At the DFT (LDA) level, Br substituting for Cl in La5Sn3Cl (P63/mcm) (1 in 4) shows a density of states within about 0.4 eV of the Fermi energy of 0.791 states/eV per atom.
At the DFT (r2SCAN) level, a Sb substitutional on Se (Sb_Se) (4-fold site) in Np2Se5 (No. 137) (5% Sb-doped) shows a density of states within about 0.4 eV of the Fermi energy of 0.688 states/eV per atom, a spin polarization near the Fermi level of 59.39 %, a total spin magnetic moment of the cell of 27.6 μB and a largest single-site spin moment (m_max) of 3.501 μB.
At the hybrid DFT (HSE06) level, a S substitutional on Se (S_Se) in Y3Sb2Se (No. 164) (site fraction 1/4) shows a density of states within about 0.4 eV of the Fermi energy of 0.254 states/eV per atom.
At the optB88-vdW level, a Sb substitutional on Ge (Sb_Ge) in BaAuAl2Ge (No. 107) (site fraction 1/5) shows a density of states within about 0.4 eV of the Fermi energy of 0.320 states/eV per atom.
According to HSE12s, an Ag substitutional on Ta (Ag_Ta) (6-fold site) in Ta3B2 (No. 127) (site fraction 1/24) has a density of states within about 0.4 eV of the Fermi energy of 0.245 states/eV per atom.
According to hybrid DFT (HSE06), PuRh3 (No. 221) has a density of states within about 0.4 eV of the Fermi energy of 1.585 states/eV per atom.
At the TM level, a Sc substitutional on Cu (Sc_Cu) (site 1 of 2) in famatinite-type Cu3AsSe4 (site fraction 1/12) shows a density of states within about 0.4 eV of the Fermi energy of 0.399 states/eV per atom.
At the GAM level, a neutral Mg vacancy (V_Mg) in MgZr2Mo (No. 123) (32 atoms/cell) shows a density of states within about 0.4 eV of the Fermi energy of 0.981 states/eV per atom.
At the DFT (r2SCAN) level, a Si substitutional on Bi (Si_Bi) in Mg2InBi (No. 123) (site fraction 1/8) shows a density of states within about 0.4 eV of the Fermi energy of 0.348 states/eV per atom.
At the hybrid DFT (HSE06) level, a neutral Ta-on-Rh antisite in Ta4Rh3 (P6/mmm) (28-atom cell) shows a density of states within about 0.4 eV of the Fermi energy of 0.593 states/eV per atom.
According to DFT (r2SCAN), I substituting for Te in Cu3NiTe4 (P-43m) (1 in 16) has a density of states within about 0.4 eV of the Fermi energy of 0.673 states/eV per atom.
According to MS1, MoGeSi (No. 129) has a density of states within about 0.4 eV of the Fermi energy of 0.128 states/eV per atom.
According to vdW-DF3-opt2, Si substituting for C (next to 5 Nb and 1 Ti) in TiNb2WC2 (Pm) (1 in 8) has a density of states within about 0.4 eV of the Fermi energy of 0.560 states/eV per atom.
At the DFT (r2SCAN) level, a neutral Nb vacancy (V_Nb) in NbMo5Ir2 (No. 115) (32 atoms/cell) shows a density of states within about 0.4 eV of the Fermi energy of 0.952 states/eV per atom.
At the HISS level, a neutral Zr-on-Bi antisite in Zr6FeBi2 (P31m) (27-atom cell) shows a density of states within about 0.4 eV of the Fermi energy of 0.636 states/eV per atom.
According to DFT (r2SCAN), a La substitutional on Y (La_Y) in Mg7Y3Ru (No. 194) (site fraction 1/12) has a density of states within about 0.4 eV of the Fermi energy of 0.612 states/eV per atom.
At the DFT (r2SCAN) level, neutral B at an interstitial site (B_i) in UCu4Al8 (No. 139) (26 atoms/cell) shows a density of states within about 0.4 eV of the Fermi energy of 0.412 states/eV per atom, a spin polarization near the Fermi level of 23.87 %, a total spin magnetic moment of the cell of 5.093 μB and a largest single-site spin moment (m_max) of 1.930 μB.
At the DFT (PBEsol) level, a vanadium substitutional on W in WPd3Cu2 (No. 123) (site fraction 1/4) shows a density of states within about 0.4 eV of the Fermi energy of 0.699 states/eV per atom.
According to rev-vdW-DF2, a neutral Se vacancy (V_Se) in PtSeTe (No. 164) (24 atoms/cell) has a density of states within about 0.4 eV of the Fermi energy of 0.388 states/eV per atom.
According to DFT (r2SCAN), Ga substituting for Zn in Fe3ZnAl4 (P4/mmm) (1 in 4) (remark: doubtful) has a density of states within about 0.4 eV of the Fermi energy of 0.519 states/eV per atom, a spin polarization near the Fermi level of 0.01 %, a total spin magnetic moment of the cell of 7.21 μB and a largest single-site spin moment (m_max) of 2.475 μB.
According to hybrid DFT (HSE06), a Zr substitutional on Sn (Zr_Sn) in Ba2SnBiO6 (No. 225) (site fraction 1/4) has a density of states within about 0.4 eV of the Fermi energy of 0.147 states/eV per atom.
At the TM level, In3B3P5As (No. 156) shows a density of states within about 0.4 eV of the Fermi energy of 0.120 states/eV per atom.
At the DFT (r2SCAN) level, a neutral Ti vacancy (V_Ti) (site 2 of 4) in Ti3NbC2N2 (No. 6) (32 atoms/cell) shows a density of states within about 0.4 eV of the Fermi energy of 0.287 states/eV per atom.
At the AM05 level, Zr2MoCu (Fm-3m) shows a density of states within about 0.4 eV of the Fermi energy of 0.737 states/eV per atom.
At the DFT (PBEsol) level, Ga6NSb2PAs2 (No. 6) shows a density of states within about 0.4 eV of the Fermi energy of 0.153 states/eV per atom.
According to r²SCAN-L, RuCo7Ni4 (No. 156) has a density of states within about 0.4 eV of the Fermi energy of 1.010 states/eV per atom, a spin polarization near the Fermi level of -52.97 % and a largest single-site spin moment (m_max) of 1.784 μB.
At the DFT (PBEsol) level, Ni substituting for Ru (site 1 of 4) in Ta3NbRu4 (P4/mmm) (6.25% Ni) shows a density of states within about 0.4 eV of the Fermi energy of 0.854 states/eV per atom.
According to optB88-vdW, neutral antisite Mn on the Hf sublattice (Mn_Hf) in ordered Hf0.5Ti0.5Mn2 (No. 216) (24 atoms/cell) has a density of states within about 0.4 eV of the Fermi energy of 1.320 states/eV per atom, a spin polarization near the Fermi level of 24.21 %, a total spin magnetic moment of the cell of 13.98 μB and a largest single-site spin moment (m_max) of 3.088 μB.
At the MS1 level, Te substituting for S (site 1 of 2) in Hf2TaS4Se2 (P-3m1) (6.25% Te) (remark: doubtful: the k-mesh, or the interpolation on it, may be too coarse) shows a density of states within about 0.4 eV of the Fermi energy of 0.254 states/eV per atom.
According to BLYP, a neutral B interstitial (B_i) in Sc2Rh6B (No. 225) (36 atoms/cell) has a density of states within about 0.4 eV of the Fermi energy of 0.698 states/eV per atom.
At the DFT (r2SCAN) level, a Ga substitutional on Mo (Ga_Mo) in beta-molybdenum diboride (site fraction 1/8) shows a density of states within about 0.4 eV of the Fermi energy of 0.224 states/eV per atom.
According to BEEF-vdW, a Sc substitutional on Zr (Sc_Zr) in Zr3O (No. 182) (site fraction 1/18) has a density of states within about 0.4 eV of the Fermi energy of 0.721 states/eV per atom.